Computed values

Lu2SSe2 in Immm; mTASK; mean electron mass: 0.42 m_e
Mo2Ta2S5Te3 in P3m1; PBEsol+SOC (remark: doubtful); density of states within about 0.4 eV of the Fermi level: 0.430 states/eV per atom
B8N2AsP3Sb2 in C2; r²SCAN; mean electron mass: 0.30 m_e
barium copper tin fluoride (BaCuSnF6) in C2; LDA+U; net moment: 0.1 μB/atom
C7H7N5O2S in P-1; rVV10; lowest optical phonon at the zone centre (negative if imaginary): 36.58 cm⁻¹
lanthanum yttrium antimonide (LaY5Sb6) in C2/m, [100]–[010] shear strain: +4.5%; MS1; density of states within about 0.4 eV of the Fermi level: 0.146 states/eV per atom
18R-SnSe2 in R-3m, at 2 GPa; r²SCAN+D3(BJ); lattice constant a: 3.796 Å; lattice constant c: 53.57 Å; density: 6.185 g/cm³; mean distance to the nearest neighbour: 2.698 Å; mean distance from the Se site to its 3 nearest neighbours: 2.698 Å; vs observed: SnSe2 (trigonal, P-3m1) at ambient pressure: density 6.01 g/cm³
V-Au compound VAu in P21/m; PET-OMat-S (machine-learned potential); energy of formation: 0.0 eV/atom